When unstrained SnS2 (2H, P-3m1) is measured, the band gap is 2.2 eV (indirect). Within LMBJ, 1T-SnS₂ (+1.5% [0001]/[112̄0] shear strain) is found to have a calculated E_g of 2.4 eV.
HfNbCSn (P6̄m2) was studied in PET-MAD-S 1.6 (machine-learned potential), where its elastic stiffness coefficient c44 equals 98.36 GPa, its Poisson's ratio ν_H in the Hill approximation equals 0.254, its speed of sound (longitudinal, polycrystalline) equals 4.820 km/s, its polycrystalline transverse sound velocity equals 2.769 km/s and its Debye temperature (elastic) equals 359.1 K.
Within optB88-vdW, LaNiBi (P6₃/mmc) is found to have a lowest ω_opt(Γ) (< 0 if imaginary) of -83.82 cm⁻¹.
Within PBEsol, GaAl3B2P6 (P3m1) is found to have a polycrystalline transverse sound velocity of 4.473 km/s and a Debye temperature (elastic) of 571.9 K.
Within HSE06, Li₂SnO₃ (Cmmm) (ε_[100] = +1.2%, uniaxial) is found to have a lowest ω_opt(Γ) (< 0 if imaginary) of 254.2 cm⁻¹.
Rb₃YBr₆ (R3̄) was studied in LAK (remark: doubtful: it includes the strain energy of another functional's geometry), where its E_f equals -2.2 eV atom⁻¹.
In the lab, SiC (phase not stated) at ambient pressure shows a band gap of 3.0 eV (indirect, at low temperature). Within HSEsol, 10H-SiC (P3m1) (at 8 GPa) is found to have a calculated E_g of 2.9 eV.
LaAuZnGa₂ (I4̄m2) (lattice fixed to that of LaCuZnGa₂) was studied in r2SCAN, where its density of states N(E) averaged over approximately E_F ± 0.2 eV equals 0.331 states/eV per atom.
Ti₂Pd₂Zn₂InAl (P4̄m2) was studied in PET-OMat-S (machine-learned potential) (remark: without LO-TO splitting), where its highest optical phonon frequency at Γ equals 278 cm⁻¹.
Pd₂InHf (P4/mmm) was studied in r2SCAN, where its lowest ω_opt(Γ) (< 0 if imaginary) equals 84.37 cm⁻¹.
In the lab, unstrained BAs (zincblende, F-43m) shows a band gap of 1.82 eV. wurtzite BAs (P63mc) (-0.5% biaxial strain in the (10-10) plane) was studied in DD-r2SCANH, where its calculated E_g equals 1.7 eV.
Within HSE06+D3(BJ), InAlTe3 (Cmc21) is found to have a calculated E_g of 1.0 eV.
Re3N (P-6m2) was studied in r2SCAN, where its density of states N(E) averaged over approximately E_F ± 0.2 eV equals 0.422 states/eV per atom and its average Fermi velocity equals 6.321 10⁵ m/s.
BiAlSe₃ (R3m) was studied in HSE06+D3, where its volume equals 25 A^3/atom.
Within PBEsol, CaYC₄ (Cmmm) is found to have a Debye temperature (elastic) of 461.2 K.
Within PBEsol, Zn₃CoN (P4/mmm) (+2% strain along [001], no Poisson relaxation) is found to have a lowest ω_opt(Γ) (< 0 if imaginary) of -120.3 cm⁻¹.
LiLaTe₂ (R3̄m) was studied in HSE06, where its calculated direct band gap equals 2.677 eV.
Within PBE0+SOC, RbIn₄I₅ (I4/m) ((001) in-plane biaxial strain of +0.75%) is found to have a volume of 46 A^3/atom.
L21-Ni₂TiAl was studied in PBEsol, where its density of states N(E) averaged over approximately E_F ± 0.2 eV equals 0.854 states/eV per atom and its average Fermi velocity equals 3.072 10⁵ m/s.
AuAl₆Si₂ (P6̄2m) was studied in MS-B86bl, where its E_f equals -0.1 eV atom⁻¹.
Pd2AlGaTe8 (P-1) was studied in r2SCAN, where its E_f equals -0.3 eV atom⁻¹.
IrNiSi4 (R-3m) was studied in r2SCAN, where its E_f equals -0.4 eV atom⁻¹.
Within rSCAN, AlBP₂ (P3m1) (at 3 GPa) is found to have a volume of 16 A^3/atom.
Within PBE0, In₃GaP₃Sb (R3m) (ε_[11̄00] = -1.5%, uniaxial) is found to have a calculated E_g of 1.3 eV.
TaW₃ (Immm) ((001) in-plane biaxial strain of -1%) was studied in r2SCAN, where its longest Ta–X distance (X = first-shell neighbor) equals 2.802 angstrom and its (001) out-of-plane strain equals 0.885 %.
Within HSE06, LiInSb (P3̄m1) is found to have a volume of 28 A^3/atom.
Within AM05, B3 BeS is found to have a volume of 14 A^3/atom.
Within LDA, Ru₂CuNi (P4mm) is found to have a density of states N(E) averaged over approximately E_F ± 0.2 eV of 1.119 states/eV per atom and an average Fermi velocity of 3.411 10⁵ m/s.
Within r2SCAN, Na₂YSbSe₄ (P2/m) (remark: without LO-TO splitting) is found to have a highest optical phonon frequency at Γ of 212 cm⁻¹.
BaMgO₂ (P3₁21) was studied in r2SCAN, where its static dielectric constant ε_0 equals 12.
Within B3LYP, Au2ZnGeTe2Se2 (P1) is found to have a calculated E_g of 2.2 eV.
Within PET-OMat-S+D3(BJ) (machine-learned potential), In₃Al₂P₂As₃ (R3m) is found to have a bulk modulus B of 65 GPa.